Simulation summary

Crystal  Space group  System  Theory  Volume [Å^3/atom]
GaAsS4  I-4  -  PET-MAD-S 1.6+D3(BJ) (machine-learned potential)  23.4
Sn₂SiGe₃  P3m1, no. 156  -  optB88-vdW  27.7
PbBrI  R-3m, no. 166  P = 3 GPa  SevenNet-0+D3(BJ) (machine-learned potential)  33.7
Ga₅Sb₂As₃  Cm, no. 8  -  DFT-PBEsol  24.9